DFT results

Ca3Rh4P4 (I-43m, #217); r2SCAN; σ_abs/V for a small spherical nanoparticle in water at λ = 400–700 nm 20 μm²/μm³; σ_abs/V for a small spherical nanoparticle in water at λ = 700–1350 nm 7.4 μm²/μm³
Au6InSn (P4/mmm, #123); r2SCAN; σ_abs/V for a small spherical nanoparticle in water at λ = 400–700 nm 22 μm²/μm³; σ_abs/V for a small spherical nanoparticle in water at λ = 700–1350 nm 2.2 μm²/μm³
Mg2Hg (Pnma, #62); r2SCAN; σ_abs/V for a small spherical nanoparticle in water at λ = 400–700 nm 8.6 μm²/μm³; σ_abs/V for a small spherical nanoparticle in water at λ = 700–1350 nm 2.7 μm²/μm³
ZrNi2Al3 (P6/mmm, #191); r2SCAN; σ_abs/V for a small spherical nanoparticle in water at λ = 400–700 nm 15 μm²/μm³; σ_abs/V for a small spherical nanoparticle in water at λ = 700–1350 nm 6.0 μm²/μm³
CeIr5 (P6/mmm); r2SCAN; σ_abs/V for a small spherical nanoparticle in water at λ = 400–700 nm 12 μm²/μm³; σ_abs/V for a small spherical nanoparticle in water at λ = 700–1350 nm 2.2 μm²/μm³
Zr4CuC2 (Cmcm); r2SCAN; σ_abs/V for a small spherical nanoparticle in water at λ = 400–700 nm 17 μm²/μm³; σ_abs/V for a small spherical nanoparticle in water at λ = 700–1350 nm 6.7 μm²/μm³
Y3Rh4Ge4 (Immm, #71); r2SCAN; σ_abs/V for a small spherical nanoparticle in water at λ = 400–700 nm 22 μm²/μm³; σ_abs/V for a small spherical nanoparticle in water at λ = 700–1350 nm 5.2 μm²/μm³
Sc3Ir7P4 (C2/m, #12); r2SCAN; σ_abs/V for a small spherical nanoparticle in water at λ = 400–700 nm 10 μm²/μm³; σ_abs/V for a small spherical nanoparticle in water at λ = 700–1350 nm 4.1 μm²/μm³
Nb4SnB3 (P6_3/mmc, #194); r2SCAN; σ_abs/V for a small spherical nanoparticle in water at λ = 400–700 nm 10 μm²/μm³; σ_abs/V for a small spherical nanoparticle in water at λ = 700–1350 nm 5.1 μm²/μm³
Y3RhPt2ZnIn2 (Amm2, #38); r2SCAN; σ_abs/V for a small spherical nanoparticle in water at λ = 400–700 nm 17 μm²/μm³; σ_abs/V for a small spherical nanoparticle in water at λ = 700–1350 nm 7.2 μm²/μm³
La8Si5As (I-4, #82); r2SCAN; σ_abs/V for a small spherical nanoparticle in water at λ = 400–700 nm 15 μm²/μm³; σ_abs/V for a small spherical nanoparticle in water at λ = 700–1350 nm 5.8 μm²/μm³
HfTi2AlN (Cmcm, #63); r2SCAN; σ_abs/V for a small spherical nanoparticle in water at λ = 400–700 nm 14 μm²/μm³; σ_abs/V for a small spherical nanoparticle in water at λ = 700–1350 nm 6.1 μm²/μm³